Calculated properties

tetragonal CdAs2 (space group I4_122)
functional: r2SCAN+D4
volume: 25 Å³/atom